Computed values

| Compound | Space group | Case | Method | Density of states N(E) averaged over approximately E_F ± 0.4 eV [states/eV per atom] |
|---|---|---|---|---|
| Nb3S4 | P63/m | C incorporated on the S sublattice (6-fold site), 1-in-16 replacement | HSE | 0.310 |